First-principles data

chalcopyrite AGSe
functional: DFT (LDA)
lowest optical phonon at the zone centre (negative if imaginary): 28.52 cm⁻¹

Cd2MgS2Se [No. 44]
functional: DFT-PBEsol
lowest optical phonon at the zone centre (negative if imaginary): 52.17 cm⁻¹
mean lattice thermal conductivity at 300 K: 7.417 W/(m K)
mean lattice thermal conductivity at 300 K with a single isotope of each element: 7.609 W/(m K)

HfReSe2Te2 [No. 187]
functional: BEEF-vdW
lowest optical phonon at the zone centre (negative if imaginary): 12.00 cm⁻¹

Ag2InGaO4 [No. 164]
functional: DFT-PBEsol
lowest optical phonon at the zone centre (negative if imaginary): 30.13 cm⁻¹

CuSn2Sb [R3m]
functional: PET-OMAD-S (machine-learned potential)
lowest optical phonon at the zone centre (negative if imaginary): 79.14 cm⁻¹

Ba2PbS3 [No. 164]
functional: DFT-PBEsol
lowest optical phonon at the zone centre (negative if imaginary): 37.41 cm⁻¹
lattice thermal conductivity across the c axis at 300 K: 1.214 W/(m K)
mean lattice thermal conductivity at 300 K with a single isotope of each element: 1.135 W/(m K)

Hf3ZrV2N6 [No. 187]
functional: DFT-PBEsol
lowest optical phonon at the zone centre (negative if imaginary): 61.03 cm⁻¹
resistivity from phonons at 300 K (in the basal plane): 80.01 μΩ cm
resistivity from phonons at 300 K (along c): 70.21 μΩ cm
electron-phonon coupling constant λ: 0.669
electrons' mean free path at 300 K: 2.140 nm

KLaTl2I6 [R3]
functional: WC
lowest optical phonon at the zone centre (negative if imaginary): 22.91 cm⁻¹

CoNi3 [No. 139]
functional: DFT-PBEsol
lowest optical phonon at the zone centre (negative if imaginary): 217.5 cm⁻¹

Ga4PNSb2 [No. 38]
functional: DFT-PBEsol
lowest optical phonon at the zone centre (negative if imaginary): 40.67 cm⁻¹

Ta3Ti2W [No. 65]
functional: DFT-HSE06
lowest optical phonon at the zone centre (negative if imaginary): 77.16 cm⁻¹

Hg3CdS2Se2 [No. 35]
functional: DFT (LDA)
lowest optical phonon at the zone centre (negative if imaginary): 19.29 cm⁻¹

Sn3Ge4C [No. 156], -1% uniaxial strain along [0001]
functional: PET-OMAD-S (machine-learned potential)
lowest optical phonon at the zone centre (negative if imaginary): 26.66 cm⁻¹

InGa2Al2As5 [No. 119]
functional: PBEsol0
lowest optical phonon at the zone centre (negative if imaginary): 55.56 cm⁻¹

Cd2Sn2S3Se [No. 8]
functional: DFT-r2SCAN
lowest optical phonon at the zone centre (negative if imaginary): 30.31 cm⁻¹

Sr4Cd [Pm-3m]
functional: DFT-HSE06
lowest optical phonon at the zone centre (negative if imaginary): 23.33 cm⁻¹